Simulation summary

crystal; method; remark; result; experiment
LaYO3(001) [Pnma] with an Al(110) [Fm-3m] overlayer, lattice match 3; r2SCAN+rVV10 with HSE06 band edges; this method failed a lab check: a barrier's change between two metals on one substrate; "electron barrier 2.32 eV; hole barrier 4.04 eV"; -
HfO2(010) [Pbca] with a Nb2GaC(0001) [P63/mmc] overlayer; r2SCAN+rVV10 with HSE06 band edges; this method failed a lab check: a barrier's change between two metals on one substrate; "electron barrier 0.907 eV; hole barrier 5.10 eV"; -
SrO(100) [Fm-3m] with a NbN(100) [Fm-3m] overlayer; r2SCAN+rVV10 with HSE06 band edges; this method failed a lab check: a barrier's change between two metals on one substrate; "electron barrier 1.12 eV; hole barrier 3.66 eV"; -
Fm-3m Co(100) on Pmc21 AlGaN2(010) [wurtzite (10-10)]; r2SCAN+rVV10 with HSE06 band edges; this method failed a lab check: a barrier's change between two metals on one substrate; "electron barrier 2.07 eV; hole barrier 2.32 eV"; -
TiN(001)/anatase-structured TiO2(001) interface; r2SCAN+rVV10 with HSE06 band edges; -; electron barrier 0.00515 eV; -
NaHoS2(10-14) [R-3m] with an Al(100) [Fm-3m] overlayer; r2SCAN+rVV10 with HSE06 band edges; "this method failed a lab check: a barrier's change between two metals on one substrate; 4f levels left out"; "electron barrier 0.551 eV; hole barrier 2.56 eV"; -
BiTaO4(010) [Pnna] with a Ti3InN(111) [Pm-3m] overlayer; r2SCAN+rVV10 with HSE06 band edges; this method failed a lab check: a barrier's change between two metals on one substrate; "electron barrier 1.11 eV; hole barrier 3.10 eV"; -
MoSi2 contact on Ge(110); r2SCAN with HSE06 band edges; -; "electron barrier 0.554 eV; hole barrier 0.0990 eV"; -
Ba2OTe(001) [P4/nmm] with a PdTe(0001) [P63/mmc] overlayer; r2SCAN+rVV10 with HSE06 band edges; this method failed a lab check: a barrier's change between two metals on one substrate; "electron barrier 0.983 eV; hole barrier 1.43 eV"; -
ZnAl2O4(110) [Fd-3m] with a W(110) [Im-3m] overlayer; r2SCAN+rVV10 with HSE06 band edges; this method failed a lab check: a barrier's change between two metals on one substrate; "electron barrier 2.24 eV; hole barrier 3.80 eV"; -
Li3PO4(101) [Pnma] with a TiAlN2(110) [P4/mmm] [rock salt (100)] overlayer, lattice match 2; r2SCAN+rVV10 with HSE06 band edges; this method failed a lab check: a barrier's change between two metals on one substrate; "electron barrier 2.17 eV; hole barrier 5.79 eV"; -
HfSe2(0001) [P-3m1] with a HfN(100) [Fm-3m] overlayer; r2SCAN+rVV10 with HSE06 band edges; this method failed a lab check: a barrier's change between two metals on one substrate; "electron barrier 0.145 eV; hole barrier 0.854 eV"; -
Ni2Si contact on AlSb(001); r2SCAN with HSE06 band edges; "this method failed a lab check: a barrier's change between two contacts on one III–V crystal; this method failed a lab check: a barrier's change between two nitrides or other such compounds on Si or Ge"; "electron barrier 0.921 eV; hole barrier 0.650 eV"; -
Cu(111) on HfSiO4(100) (zircon structure); r2SCAN+rVV10 with HSE06 band edges; -; electron barrier 2.69 eV; -
Ag2SO4(001) [Fddd] with a Pb(111) [Fm-3m] overlayer; r2SCAN+rVV10 with HSE06 band edges; this method failed a lab check: a barrier's change between two metals on one substrate; "electron barrier 1.10 eV; hole barrier 2.06 eV"; -
P-6m2 WC(10-10) on I-42m Cu2HgSiTe4(001); r2SCAN+rVV10 with HSE06 band edges; this method failed a lab check: a barrier's change between two metals on one substrate; "electron barrier 0.516 eV; hole barrier 0.177 eV"; -
RbF(100) [Fm-3m] with a NbP(103) [I41md] overlayer; r2SCAN+rVV10 with HSE06 band edges; this method failed a lab check: a barrier's change between two metals on one substrate; "electron barrier 2.94 eV; hole barrier 4.81 eV"; -
SrZn2P2(10-11) [P-3m1] with an Al(100) [Fm-3m] overlayer; r2SCAN+rVV10 with HSE06 band edges; this method failed a lab check: a barrier's change between two metals on one substrate; "electron barrier 0.986 eV; hole barrier 0.460 eV"; -
La2SiO5(010) [P21/c] with a Pt(111) [Fm-3m] overlayer, lattice match 2; r2SCAN+rVV10 with HSE06 band edges; this method failed a lab check: a barrier's change between two metals on one substrate; "electron barrier 4.06 eV; hole barrier 2.18 eV"; -
BaBiO3(10-1) [C2/m] with a NbAs(101) [I41md] overlayer; r2SCAN+rVV10 with HSE06 band edges; this method failed a lab check: a barrier's change between two metals on one substrate; "electron barrier -0.144 eV; hole barrier 0.732 eV"; -
Ni(111)/rutile-structured SiO2(110) interface; r2SCAN+rVV10 with HSE06 band edges; -; electron barrier 4.79 eV; Ni on SiO2 (amorphous): Schottky barrier for electrons = 3.7 eV (typical value)
Zr contact on Ga2AsSb(110); r2SCAN with HSE06 band edges; "this method failed a lab check: a barrier's change between two contacts on one III–V crystal; this method failed a lab check: a barrier's change between two nitrides or other such compounds on Si or Ge"; "electron barrier 0.0990 eV; hole barrier 0.313 eV"; -
Ir(001)/MgF2(110) interface; r2SCAN+rVV10 with HSE06 band edges; -; electron barrier 3.56 eV; -
a-Ti0.8La0.2O1.63N0.18/4H-SiC heterojunction; r2SCAN with hybrid band edges; "a learned potential made the glass; this method failed a lab check: barrier for electrons"; electron barrier -0.543 eV; -
single-layer SnSe on a Ti(10-10) electrode; r2SCAN+rVV10 with HSE06 band edges; "the sheet didn't stay whole; this method failed a lab check: a barrier's change between two contacts, against spectra"; "electron barrier 0.511 eV; hole barrier 1.03 eV"; -
Pnma Co2Si(001) on P42/mcm AgTaF6(110); r2SCAN+rVV10 with HSE06 band edges; this method failed a lab check: a barrier's change between two metals on one substrate; "electron barrier 3.51 eV; hole barrier 1.69 eV"; -
CdS(11-20) [P63mc] with an YB6(110) [Pm-3m] overlayer; r2SCAN+rVV10 with HSE06 band edges; this method failed a lab check: a barrier's change between two metals on one substrate; "electron barrier 0.309 eV; hole barrier 1.88 eV"; -
Re contact on AlSb(110); r2SCAN with HSE06 band edges; "this method failed a lab check: a barrier's change between two contacts on one III–V crystal; this method failed a lab check: a barrier's change between two nitrides or other such compounds on Si or Ge"; "electron barrier 0.805 eV; hole barrier 0.766 eV"; -
KF(100) [Fm-3m] with a PrCd(110) [Pm-3m] overlayer, lattice match 2; r2SCAN+rVV10 with HSE06 band edges; "this method failed a lab check: a barrier's change between two metals on one substrate; 4f levels left out"; "electron barrier 0.981 eV; hole barrier 7.42 eV"; -
Pb(001) on HfO2(111) (baddeleyite structure); r2SCAN+rVV10 with HSE06 band edges; -; electron barrier 1.49 eV; -
BeSe(111)A [F-43m] with a Pd(111) [Fm-3m] overlayer; r2SCAN+rVV10 with HSE06 band edges; this method failed a lab check: a barrier's change between two metals on one substrate; "electron barrier 1.99 eV; hole barrier 1.34 eV"; -
single-layer GaTe on a Re(10-10) electrode; r2SCAN+rVV10 with HSE06 band edges; "the sheet didn't stay whole; this method failed a lab check: a barrier's change between two contacts, against spectra"; "electron barrier 0.906 eV; hole barrier 1.22 eV"; -